Calculated properties

Crystal & Case & Functional & Remark & Result \\
\hline
gaseous SiHClBr2 & name: dibromochlorosilane & G0W0@ωB97X-D3(BJ)//ωB97X-D3(BJ) & not checked against measurements & binding energy of occupied level 8 (counted from the highest, with levels of like energy grouped) 24.7 eV; binding energy of occupied level 9 (counted from the highest, with levels of like energy grouped) 26.2 eV \\
Si(100)-(2×1):H,OH (one of each per dimer, OH at the same end of every dimer in a row) & band of the N-C stretch of CH3 bonded to N (mixed with the N-C stretch of CH2 bonded to C and N; C-C stretch of CH3 bonded to C; the higher in wavenumber of 2 such; one mode per cell) at the reacting site after the step O-H* + Hf(NEtMe)4 → O-Hf(NEtMe)3* + HNEtMe, cell area 1.2 nm² & rev-vdW-DF2 & not checked against measurements; the product may have lower forms & infrared intensity (per cell, field normal to the surface) 17 km/mol \\